According to DFT (r2SCAN), the (010) surface of wolframite-type scandium niobate (17.0 Å thick layer) has a CBM depth below vacuum of 3.25 eV.
At the optB86b-vdW level, the (100) surface of Mg2CdS2Se (Cmc21) (12.3 Å film) shows a calculated band gap of 2.51 eV.